{"formula": "thortveitite (Sc2Si2O7)", "sg": "C2/m", "xc": "HSE06", "calculated electronic band gap [eV]": 6.39}
{"formula": "Mg2HgSe3", "sg": "Imm2", "xc": "G₀W₀@r2SCAN, with spin-orbit coupling where it matters, at 300 K", "valence-band density of states mass from G₀W₀ [m_0]": 1.20}
{"formula": "Li2BaPb3", "sg": "P6/mmm", "xc": "r2SCAN", "calculated electronic band gap [eV]": 0.00}
{"formula": "Sc5Se6", "sg": "C2/m", "case": "(101) surface", "xc": "r2SCAN", "surface energy σ [J/m²]": 0.53}
{"formula": "TlNbTeO6", "sg": "Ima2", "xc": "r2SCAN", "volume [Å³ per atom]": 15.2}
{"formula": "SrCu4P3", "sg": "P4/mmm", "xc": "phonons alone in r2SCAN, at 300 K", "electron λ_mfp (300 K, r2SCAN) [nm]": 9.6}
{"formula": "Tl2MoO4", "sg": "C2", "xc": "r2SCANh", "ΔHf [eV atom⁻¹]": -1.65}
{"formula": "In5SnSb3Te", "sg": "C222_1", "xc": "r2SCAN+rVV10", "ΔHf [eV atom⁻¹]": -0.20}